First-principles data

Ba2Ca2BiSbSe (space group I4mm); r2SCAN+rVV10; bulk modulus B_0 35 GPa
BaSnP2Se8 (space group P-3); r2SCAN+rVV10; energy above hull (E_hull) 84 meV atom⁻¹; E_coh per atom 3.43 eV per atom; calculated density 4.98 g/cm^3; formation energy with SOC -0.564 eV per atom